Relaxed structures from a DFT study of V on Si's site at the perfect 60° dislocation in Si (Fd-3m)

They can include metastable forms and reference structures, such as a clean host or a free molecule. Learned potentials proposed many of the starting structures, and made any amorphous part.

The defect in the dipole's cell (Si575V, net moment 3 μB), relaxed in r2SCAN:
576
Lattice="18.2425 -18.9558 -1.0481 21.6862 18.9558 0.6063 0 0 15.3992" pbc="T T T"
Si 23.825 -0.408 -0.181
Si 25.963 0.44 -0.191
Si 17.627 -2.761 -0.064
Si 19.819 -16.202 0.007
Si 22.105 -15.402 0.02
Si 20.048 -6.722 0.049
Si 22.26 -5.927 0.048
Si 15.476 -3.596 0.003
Si 22.106 -3.561 -0.034
Si 24.317 -2.744 -0.014
Si 15.477 -15.434 0.062
Si 15.634 -13.082 0.132
Si 22.272 -13.034 0.07
Si 17.84 -12.251 0.086
Si 24.546 -12.271 0.111
Si 17.889 -9.891 0.104
Si 24.592 -9.876 0.107
Si 20.099 -9.086 0.08
Si 13.498 -6.832 0.142
Si 26.844 -6.651 0.122
Si 15.641 -5.949 0.083
Si 29.096 -3.307 0.14
Si 11.298 -3.176 0.14
Si 13.539 -9.15 0.171
Si 26.848 -9.077 0.167
Si 29.097 -5.761 0.186
Si 11.34 -9.881 0.34
Si 31.539 -2.636 0.349
Si 10.894 -0.928 0.328
Si 32.228 -0.327 0.444
Si 9.126 -6.14 0.479
Si 38.793 -0.429 0.51
Si 34.502 0.397 0.514
Si 6.911 -6.784 0.603
Si 9.144 -3.855 0.588
Si 34.944 2.732 0.725
Si 5.004 -2.732 0.755
Si 30.791 3.842 0.892
Si 33.022 6.77 0.876
Si 5.442 -0.401 0.967
Si 7.714 0.317 1.037
Si 1.143 0.411 0.971
Si 30.807 6.127 1
Si 8.403 2.624 1.133
Si 28.593 9.867 1.139
Si 29.045 0.913 1.152
Si 28.637 3.161 1.341
Si 10.844 3.293 1.341
Si 10.845 5.746 1.296
Si 26.434 6.818 1.337
Si 13.09 9.064 1.314
Si 26.392 9.137 1.308
Si 24.318 13.097 1.346
Si 17.679 5.905 1.435
Si 24.291 5.936 1.398
Si 13.098 6.637 1.36
Si 19.917 6.614 1.449
V 19.842 9.058 1.403
Si 15.346 9.858 1.373
Si 22.116 9.925 1.359
Si 15.393 12.253 1.371
Si 22.124 12.262 1.393
Si 17.668 13.015 1.412
Si 24.475 15.439 1.419
Si 15.616 2.715 1.496
Si 22.311 2.74 1.546
Si 17.819 3.543 1.516
Si 24.461 3.582 1.478
Si 17.83 15.383 1.461
Si 20.117 16.183 1.473
Si 13.974 -0.46 1.673
Si 20.54 -0.413 1.728
Si 16.113 0.381 1.663
Si 22.72 0.4 1.735
Si 27.184 -0.297 1.757
Si 18.753 -15.4 1.943
Si 18.755 -3.567 1.878
Si 25.545 -3.502 1.943
Si 14.374 -2.809 1.923
Si 20.942 -2.761 1.868
Si 16.517 -16.239 1.967
Si 18.927 -13.04 2
Si 21.166 -12.239 1.995
Si 21.218 -9.87 2.005
Si 16.794 -9.098 2.034
Si 23.456 -9.081 2.022
Si 16.737 -6.743 2.009
Si 23.42 -6.701 1.985
Si 18.922 -5.928 1.965
Si 25.655 -5.886 2.023
Si 12.361 -3.908 2.045
Si 27.786 -2.61 2
Si 14.573 -12.262 2.064
Si 14.61 -9.925 2.093
Si 27.972 -9.922 2.111
Si 30.23 -6.622 2.136
Si 12.434 -6.19 2.119
Si 32.521 -5.884 2.243
Si 10.235 -9.162 2.302
Si 32.64 -3.497 2.282
Si 34.987 -2.762 2.346
Si 31.168 0.71 2.265
Si 10.228 -6.863 2.365
Si 35.499 -0.431 2.435
Si 8.127 -2.949 2.548
Si 37.768 0.379 2.452
Si 5.862 -5.964 2.551
Si 5.94 -3.637 2.649
Si 33.952 3.615 2.666
Si 10.848 -0.895 2.775
Si 31.748 2.935 2.759
Si 34.053 5.945 2.773
Si 2.189 -0.397 2.897
Si 4.477 0.407 2.935
Si 8.57 -0.666 2.957
Si 4.952 2.744 2.994
Si 29.713 6.828 2.974
Si 29.696 9.13 3.035
Si 7.299 3.466 3.059
Si 7.42 5.857 3.092
Si 27.547 6.049 3.244
Si 9.709 6.599 3.197
Si 11.96 9.9 3.221
Si 25.31 9.93 3.236
Si 12.151 2.626 3.323
Si 14.292 5.88 3.307
Si 16.525 6.697 3.344
Si 23.184 6.726 3.319
Si 16.465 9.079 3.327
Si 23.137 9.084 3.291
Si 18.764 12.236 3.349
Si 25.342 12.259 3.257
Si 21.011 13.026 3.325
Si 25.558 2.794 3.422
Si 14.397 3.496 3.385
Si 27.645 3.724 3.372
Si 21.014 5.871 3.379
Si 18.68 9.881 3.378
Si 21.191 15.385 3.389
Si 23.434 16.222 3.37
Si 12.692 0.307 3.501
Si 18.994 2.748 3.462
Si 21.192 3.526 3.472
Si 17.222 -0.424 3.631
Si 19.387 0.401 3.624
Si 23.928 -0.396 3.684
Si 26.094 0.486 3.685
Si 15.486 -3.602 3.849
Si 22.109 -3.555 3.814
Si 17.635 -2.767 3.794
Si 24.327 -2.743 3.838
Si 19.819 -16.197 3.859
Si 15.462 -15.433 3.898
Si 22.101 -15.395 3.87
Si 22.27 -13.029 3.919
Si 17.838 -12.252 3.933
Si 20.099 -9.085 3.927
Si 20.05 -6.72 3.895
Si 15.64 -5.956 3.939
Si 22.263 -5.923 3.896
Si 11.221 -2.996 3.853
Si 15.628 -13.078 3.97
Si 24.544 -12.267 3.958
Si 17.888 -9.891 3.952
Si 24.59 -9.874 3.956
Si 26.846 -9.077 4.015
Si 13.511 -6.872 4.047
Si 26.839 -6.653 3.97
Si 29.09 -5.765 4.031
Si 29.08 -3.314 3.982
Si 13.542 -9.183 4.05
Si 11.336 -9.905 4.195
Si 31.505 -2.642 4.188
Si 32.058 -0.305 4.206
Si 9.137 -6.094 4.317
Si 34.402 0.409 4.322
Si 6.923 -6.756 4.445
Si 9.137 -3.796 4.413
Si 38.805 -0.431 4.365
Si 5.016 -2.747 4.621
Si 34.919 2.734 4.558
Si 33.012 6.744 4.733
Si 1.132 0.418 4.816
Si 30.799 3.783 4.767
Si 5.535 -0.422 4.857
Si 30.798 6.081 4.862
Si 7.879 0.291 4.974
Si 8.432 2.627 4.993
Si 28.606 9.891 4.986
Si 26.424 6.858 5.134
Si 26.403 9.169 5.133
Si 10.857 3.298 5.2
Si 10.847 5.748 5.151
Si 24.293 5.943 5.238
Si 13.097 6.636 5.211
Si 13.072 9.062 5.175
Si 15.321 9.856 5.232
Si 22.04 9.874 5.22
Si 22.094 12.236 5.243
Si 15.393 12.251 5.224
Si 24.305 13.062 5.207
Si 15.614 2.727 5.343
Si 28.715 2.981 5.327
Si 24.451 3.586 5.334
Si 17.676 5.911 5.283
Si 19.89 6.706 5.282
Si 19.824 9.075 5.262
Si 17.664 13.034 5.267
Si 17.83 15.394 5.321
Si 24.474 15.418 5.281
Si 20.117 16.185 5.322
Si 22.31 2.728 5.401
Si 17.831 3.543 5.367
Si 13.845 -0.5 5.496
Si 16.012 0.379 5.498
Si 20.552 -0.415 5.558
Si 22.723 0.393 5.561
Si 18.76 -3.572 5.732
Si 20.944 -2.763 5.718
Si 27.246 -0.323 5.68
Si 16.502 -16.233 5.81
Si 18.745 -15.403 5.792
Si 21.162 -12.241 5.846
Si 23.415 -6.706 5.835
Si 18.93 -5.93 5.816
Si 12.291 -3.737 5.808
Si 25.541 -3.511 5.796
Si 14.378 -2.809 5.76
Si 18.922 -13.042 5.851
Si 14.591 -12.275 5.919
Si 21.213 -9.873 5.855
Si 16.801 -9.096 5.884
Si 23.451 -9.086 5.871
Si 16.746 -6.741 5.86
Si 12.387 -6.062 5.936
Si 25.651 -5.893 5.874
Si 27.788 -2.641 5.859
Si 14.629 -9.949 5.952
Si 27.966 -9.918 5.964
Si 30.227 -6.614 5.985
Si 10.243 -9.144 6.144
Si 32.518 -5.872 6.088
Si 32.637 -3.479 6.123
Si 10.221 -6.842 6.205
Si 34.982 -2.747 6.193
Si 35.458 -0.412 6.249
Si 31.369 0.653 6.222
Si 37.748 0.385 6.284
Si 5.881 -5.958 6.406
Si 8.187 -2.948 6.421
Si 29.091 0.88 6.406
Si 5.984 -3.628 6.513
Si 33.996 3.625 6.529
Si 31.81 2.935 6.632
Si 34.07 5.951 6.627
Si 2.168 -0.395 6.728
Si 4.437 0.417 6.745
Si 4.95 2.748 6.835
Si 29.707 6.848 6.814
Si 8.77 -0.724 6.915
Si 7.297 3.48 6.899
Si 7.417 5.867 6.938
Si 29.705 9.148 6.878
Si 9.706 6.604 7.046
Si 27.575 3.891 7.136
Si 27.501 6.173 7.061
Si 23.137 9.086 7.139
Si 11.95 9.906 7.076
Si 25.324 9.91 7.085
Si 25.361 12.247 7.114
Si 12.153 2.596 7.181
Si 14.395 3.486 7.238
Si 14.284 5.871 7.158
Si 21.012 5.914 7.214
Si 16.519 6.687 7.196
Si 23.197 6.731 7.169
Si 16.478 9.068 7.157
Si 18.721 9.85 7.185
Si 18.768 12.222 7.183
Si 21.008 13.023 7.178
Si 21.182 15.384 7.237
Si 23.419 16.223 7.213
Si 18.998 2.748 7.313
Si 25.562 2.791 7.259
Si 21.186 3.552 7.305
Si 17.222 -0.417 7.446
Si 12.754 0.282 7.425
Si 23.826 -0.413 7.524
Si 19.4 0.4 7.454
Si 25.963 0.44 7.51
Si 17.628 -2.76 7.637
Si 19.818 -16.202 7.707
Si 22.104 -15.403 7.72
Si 20.048 -6.723 7.748
Si 22.26 -5.927 7.748
Si 15.477 -3.595 7.703
Si 22.106 -3.561 7.665
Si 24.317 -2.747 7.688
Si 15.477 -15.432 7.762
Si 15.634 -13.081 7.832
Si 22.27 -13.034 7.769
Si 17.839 -12.25 7.785
Si 24.544 -12.271 7.81
Si 17.888 -9.891 7.804
Si 24.586 -9.877 7.807
Si 20.099 -9.086 7.78
Si 13.5 -6.832 7.842
Si 26.841 -6.652 7.821
Si 15.642 -5.948 7.783
Si 29.094 -3.306 7.84
Si 11.299 -3.175 7.84
Si 13.543 -9.15 7.87
Si 26.839 -9.077 7.866
Si 29.094 -5.759 7.885
Si 11.345 -9.881 8.039
Si 31.536 -2.634 8.049
Si 10.893 -0.927 8.028
Si 32.227 -0.324 8.144
Si 9.127 -6.14 8.179
Si 38.793 -0.426 8.209
Si 34.499 0.406 8.213
Si 6.913 -6.783 8.303
Si 9.145 -3.855 8.288
Si 34.943 2.738 8.425
Si 4.992 -2.746 8.455
Si 30.794 3.841 8.591
Si 33.024 6.77 8.575
Si 5.435 -0.41 8.667
Si 7.709 0.312 8.736
Si 1.143 0.411 8.671
Si 30.809 6.126 8.7
Si 8.4 2.621 8.832
Si 28.597 9.867 8.837
Si 29.046 0.912 8.851
Si 28.64 3.16 9.04
Si 10.843 3.291 9.041
Si 10.841 5.745 8.995
Si 26.436 6.818 9.037
Si 13.084 9.061 9.014
Si 26.397 9.137 9.007
Si 24.301 13.066 9.047
Si 17.678 5.915 9.135
Si 24.292 5.938 9.097
Si 13.095 6.635 9.06
Si 19.892 6.708 9.135
Si 19.833 9.073 9.103
Si 15.343 9.859 9.073
Si 22.047 9.874 9.074
Si 22.094 12.235 9.094
Si 15.391 12.255 9.071
Si 17.667 13.018 9.111
Si 24.458 15.418 9.118
Si 15.625 2.728 9.196
Si 22.312 2.745 9.246
Si 17.835 3.548 9.217
Si 24.462 3.584 9.177
Si 17.83 15.389 9.161
Si 20.117 16.186 9.173
Si 13.977 -0.454 9.373
Si 20.541 -0.413 9.428
Si 16.117 0.391 9.363
Si 22.72 0.402 9.437
Si 27.185 -0.297 9.457
Si 18.753 -15.4 9.643
Si 18.756 -3.567 9.578
Si 25.547 -3.505 9.643
Si 14.377 -2.804 9.622
Si 20.941 -2.761 9.568
Si 16.516 -16.237 9.666
Si 18.926 -13.039 9.7
Si 21.165 -12.238 9.695
Si 21.216 -9.87 9.705
Si 16.795 -9.097 9.734
Si 23.453 -9.082 9.722
Si 16.737 -6.743 9.709
Si 23.419 -6.702 9.684
Si 18.922 -5.928 9.665
Si 25.655 -5.889 9.723
Si 12.364 -3.905 9.744
Si 27.786 -2.611 9.701
Si 14.574 -12.262 9.765
Si 14.611 -9.925 9.794
Si 27.965 -9.922 9.806
Si 30.227 -6.621 9.834
Si 12.436 -6.187 9.819
Si 32.519 -5.882 9.943
Si 10.242 -9.161 9.999
Si 32.637 -3.494 9.98
Si 34.983 -2.754 10.04
Si 31.168 0.71 9.966
Si 10.231 -6.861 10.064
Si 35.497 -0.424 10.132
Si 5.864 -5.963 10.25
Si 8.127 -2.948 10.246
Si 37.767 0.381 10.152
Si 5.94 -3.636 10.349
Si 33.952 3.617 10.367
Si 10.848 -0.894 10.473
Si 31.749 2.935 10.46
Si 34.053 5.946 10.474
Si 2.188 -0.398 10.597
Si 4.476 0.406 10.634
Si 8.569 -0.666 10.657
Si 4.951 2.743 10.693
Si 29.716 6.828 10.673
Si 29.705 9.13 10.73
Si 7.297 3.465 10.758
Si 7.418 5.856 10.792
Si 27.549 6.048 10.943
Si 9.706 6.598 10.896
Si 11.949 9.901 10.914
Si 25.308 9.934 10.925
Si 12.151 2.627 11.022
Si 14.287 5.879 11.007
Si 16.523 6.693 11.048
Si 23.189 6.728 11.023
Si 16.48 9.074 11.01
Si 23.133 9.085 10.998
Si 18.725 9.854 11.02
Si 18.772 12.226 11.038
Si 25.344 12.261 10.96
Si 21.014 13.026 11.031
Si 25.56 2.794 11.12
Si 14.399 3.497 11.085
Si 27.648 3.722 11.071
Si 21.004 5.917 11.071
Si 21.19 15.388 11.089
Si 23.433 16.219 11.071
Si 12.692 0.309 11.201
Si 18.995 2.749 11.165
Si 21.181 3.556 11.151
Si 17.224 -0.421 11.33
Si 19.388 0.402 11.324
Si 23.931 -0.4 11.38
Si 26.095 0.485 11.384
Si 15.487 -3.6 11.548
Si 22.11 -3.555 11.514
Si 17.635 -2.765 11.493
Si 24.329 -2.746 11.536
Si 19.819 -16.197 11.557
Si 15.462 -15.433 11.598
Si 22.101 -15.394 11.569
Si 22.27 -13.029 11.618
Si 17.838 -12.253 11.633
Si 20.099 -9.086 11.628
Si 20.05 -6.72 11.595
Si 15.64 -5.955 11.638
Si 22.263 -5.923 11.596
Si 11.222 -2.994 11.552
Si 15.628 -13.078 11.67
Si 24.544 -12.267 11.657
Si 17.887 -9.891 11.653
Si 24.59 -9.874 11.655
Si 26.846 -9.078 11.715
Si 13.512 -6.871 11.747
Si 26.84 -6.654 11.67
Si 29.09 -5.765 11.731
Si 29.081 -3.315 11.681
Si 13.543 -9.182 11.751
Si 11.337 -9.904 11.896
Si 31.505 -2.642 11.888
Si 32.058 -0.306 11.906
Si 9.139 -6.093 12.015
Si 34.401 0.409 12.023
Si 6.925 -6.756 12.144
Si 9.139 -3.796 12.112
Si 38.804 -0.43 12.064
Si 5.016 -2.746 12.321
Si 34.919 2.734 12.259
Si 33.012 6.744 12.434
Si 1.132 0.418 12.515
Si 30.8 3.783 12.467
Si 5.535 -0.421 12.557
Si 30.798 6.081 12.562
Si 7.879 0.291 12.674
Si 8.433 2.627 12.692
Si 28.613 9.892 12.674
Si 10.847 5.749 12.849
Si 26.425 6.858 12.83
Si 26.411 9.169 12.818
Si 10.857 3.299 12.899
Si 24.294 5.943 12.945
Si 13.097 6.637 12.911
Si 13.071 9.062 12.855
Si 19.826 9.078 12.948
Si 15.318 9.856 12.916
Si 22.045 9.874 12.932
Si 15.393 12.251 12.922
Si 24.307 13.063 12.909
Si 15.614 2.728 13.044
Si 28.716 2.981 13.027
Si 24.451 3.586 13.03
Si 17.676 5.913 12.989
Si 19.89 6.709 12.994
Si 22.096 12.236 12.95
Si 17.665 13.032 12.959
Si 17.83 15.393 13.004
Si 24.474 15.418 12.983
Si 20.117 16.186 13.022
Si 22.309 2.733 13.08
Si 17.831 3.545 13.069
Si 13.845 -0.499 13.196
Si 16.013 0.379 13.198
Si 22.723 0.396 13.246
Si 20.552 -0.414 13.258
Si 18.76 -3.571 13.431
Si 20.944 -2.762 13.418
Si 27.247 -0.323 13.379
Si 16.503 -16.235 13.509
Si 18.746 -15.404 13.492
Si 21.163 -12.242 13.546
Si 23.416 -6.706 13.535
Si 18.93 -5.93 13.516
Si 12.291 -3.737 13.507
Si 25.542 -3.512 13.496
Si 14.378 -2.808 13.46
Si 18.922 -13.043 13.55
Si 14.591 -12.276 13.62
Si 21.215 -9.873 13.555
Si 16.8 -9.096 13.585
Si 23.454 -9.086 13.572
Si 16.746 -6.741 13.559
Si 12.387 -6.062 13.635
Si 25.652 -5.894 13.575
Si 27.789 -2.641 13.559
Si 14.628 -9.95 13.653
Si 27.973 -9.917 13.66
Si 30.23 -6.615 13.683
Si 10.239 -9.144 13.843
Si 32.519 -5.873 13.789
Si 32.639 -3.482 13.822
Si 10.22 -6.841 13.904
Si 34.986 -2.756 13.888
Si 35.459 -0.419 13.945
Si 31.369 0.653 13.923
Si 37.748 0.383 13.983
Si 5.883 -5.957 14.104
Si 8.189 -2.947 14.119
Si 29.091 0.88 14.106
Si 5.986 -3.627 14.213
Si 33.996 3.623 14.23
Si 31.81 2.935 14.333
Si 34.07 5.949 14.328
Si 2.169 -0.392 14.427
Si 4.438 0.419 14.445
Si 4.951 2.75 14.534
Si 29.705 6.849 14.513
Si 8.771 -0.723 14.614
Si 7.298 3.482 14.599
Si 7.419 5.867 14.637
Si 29.7 9.149 14.576
Si 9.709 6.605 14.746
Si 27.573 3.892 14.835
Si 27.499 6.174 14.76
Si 16.46 9.076 14.837
Si 23.164 9.089 14.84
Si 11.961 9.905 14.769
Si 18.673 9.876 14.827
Si 25.344 9.908 14.769
Si 25.364 12.248 14.815
Si 12.153 2.595 14.88
Si 14.394 3.485 14.938
Si 14.289 5.873 14.858
Si 21.018 5.886 14.913
Si 16.521 6.694 14.899
Si 23.195 6.731 14.872
Si 18.763 12.231 14.875
Si 21.007 13.024 14.882
Si 21.183 15.383 14.936
Si 23.419 16.227 14.914
Si 18.998 2.75 15.016
Si 25.56 2.791 14.958
Si 21.194 3.534 14.988
Si 17.222 -0.418 15.145
Si 12.754 0.281 15.124
Si 19.4 0.401 15.155
